Computed values

## Cr2FeAl in F-43m, #216
WC results
remark: doubtful
net spin moment: 0.3 μ_B/atom

## (0001)-oriented hexagonal TbH3O3 surface, 3.5 Å thin film
PBEsol results
net spin moment: 0.9 μ_B/atom

## Ni3Pd3AgBi in Amm2, #38
WC results
net spin moment: 0.1 μ_B/atom

## MoZnInF6 in P312, (11-20) surface, 11.0 Å film
r2SCAN results
net spin moment: 0.3 μ_B/atom

## (11-20)-oriented NiCo2Ge2 surface in P-6m2, #187, 5.8 Å thin film
PBEsol results
remark: not the ground state
net spin moment: 0.4 μ_B/atom

## YbRu2Si2, (100) film, about 8 Å thick, with Fe for the outermost Ru
HSE06 results
net spin moment: 0.5 μ_B/atom

## YFe4As2 in P42/mnm, (100) surface, 10.7 Å film
MS-PBEl results
net spin moment: 1.1 μ_B/atom

## FePt3Cu2 in Cmmm, #65
PBEsol results
net spin moment: 0.7 μ_B/atom

## BaAg2VS4 in I222
AM05 results
net spin moment: 0.1 μ_B/atom

## Co3Cu5 in P2/m, #10
PBEsol results
net spin moment: 0.6 μ_B/atom

## (010)-oriented FeBi2F8 surface in C2/m, #12, 11.0 Å thin film
r2SCAN+rVV10 results
net spin moment: 0.4 μ_B/atom

## (100)-oriented FePd2Cu surface in I4/mmm, #139, 5.8 Å thin film
HSE06 results
remark: doubtful: the cells may be in different spin or electronic states, so their differences needn't come from the stated change
net spin moment: 1.0 μ_B/atom

## PtNi6Zn2 in C2/m, (100) surface, 15.1 Å film
BEEF-vdW results
net spin moment: 0.3 μ_B/atom

## Ni12AlAgCu2 in P-1, #2
r2SCAN results
net spin moment: 0.4 μ_B/atom

## (0001)-oriented Fe6ZrGe4 surface in R-3m, #166, 6.6 Å thin film
r2SCAN+rVV10 results
remark: not the ground state
net spin moment: 1.5 μ_B/atom

## (100)-oriented Co2NiCu surface in I-4m2, #119, 7.0 Å thin film
HSE06 results
net spin moment: 1.2 μ_B/atom